Computed values

Sr2Cu (Pnma) was studied in r2SCAN+rVV10, where its first-neighbor distance r(Cu–Cu) equals 2.47 Å and its nearest-neighbour bond length d(Sr–Cu) equals 3.12 Å.

Within r²SCAN, the Gd2Si2O7 (010) surface (P2_1/c, no. 14) (terminated by O (out of GdO) over half a layer of O, half a layer of O, Si, O, Gd (out of GdO) and GdSiO) is found to have an occupied surface-state energy referenced to the valence band top of 0.35 eV, an E_CBM − E_SS (lowest unoccupied surface state) of 0.30 eV and a directionally averaged tensile surface stress of 1.7 N/m.

Within r²SCAN, the Ga8FeY2 (001) surface (P4/mmm, no. 123) (terminated by YGa over 2 Ga and YGa) is found to have an electron work function of 3.02 eV.

A Li-on-Be substitution in SnBe2GeAs4 (I-4, no. 82) (site 2c at 0 0.5 0.25) was studied in HSE, where its charge-state transition level (0/-) referenced to the VBM equals 0.03 eV and its charge-state transition level (0/-) under the CBM equals 1.28 eV.